Mg2Cd3Se2Te3 [I-4m2], (100) surface, 8.9 Å film; optPBE-vdW; conduction band minimum below the vacuum level: 4.22 eV
zinc-blende indium phosphide, (110)-oriented surface, film thickness 14.5 Å; GGA-PBEsol; E_surf: 0.70 J/m² [experiment: surface energy = 0.86 J/m² (single crystal, (110) face, indentation bend fracture)]
hexagonal LaH3O3, neutral O-site vacancy (V_O), 28-atom cell, μ_i = μ_i(pure element); PBEsol+D3(BJ) (remark: doubtful: it includes the strain energy of another functional's geometry); defect formation energy: 4.19 eV
Sr2AuSb [Fm-3m], (110)-oriented surface, film thickness 5.5 Å; GGA-PBEsol; ionisation energy: 3.05 eV
CaPdAs2 [Cmcm], (001)-oriented surface, film thickness 9.3 Å; GGA-PBEsol; E_surf: 0.76 J/m²
NbMo [Fd-3m], (311)-oriented surface, film thickness 7.7 Å; r²SCAN; mean NN distance: 2.576 angstrom; film thickness (nucleus to nucleus): 6.835 angstrom; shortest interatomic contact: 2.430 angstrom
Ni6SiSb [P4/mmm], Ge incorporated on the Sb sublattice (Ge_Sb), substitution level 1/4; GGA-PBEsol; electronic DOS in a window of about ±0.4 eV centered on the Fermi energy: 0.594 states/eV per atom
Zr4CuAu3In4 [P-43m]; HSE06; energy at which optical absorption first reaches 10 per micrometre: 1.018 eV; spectral reflectance at 589 nm: 52.48 %; refractive index n (λ = 589 nm): 4.709; optical extinction coefficient at a wavelength of 589 nm: 2.655; refractive index n (λ = 193 nm): 1.550; optical extinction coefficient at a wavelength of 193 nm: 2.301